Computed values

* intermediate species in In–N bond rupture via HF attack on In(OH)2(H2O)-NHIn(OH)2(H2O) (a molecular model of InN) in aqueous medium, 3 further explicit waters, etchant at 1 mol/L, a path on which the metal first binds the new group; at this point: with the bond whole and a new group other than water on the metal: B3LYP-D4/C-PCM angle subtended at the central atom by the added group and the leaving group 174 deg